Computed values

Compound & Symmetry & Functional & Remark & ΔE$_{mix}$ vs. Pm-3m MgAg and Pm-3m CdAg [meV/atom] \\
\hline
Mg2CdAg3 & P-3m1 & r²SCAN+rVV10 & doubtful: it includes the strain energy of another functional's geometry & -8.140 \\